Simulation summary

Task: estimate the DFT (r2SCAN) result for Sc incorporated on the Nb sublattice in rhombohedral lithium niobate [No. 161] (remark: the spin is unsure; this charge state isn't settled).
Answer: μ_Sc in the PAW sphere at defect charge state q = +4 -0.02 Bohr magnetons and μ_Sc in the PAW sphere at defect charge state q = +1 -0.01 Bohr magnetons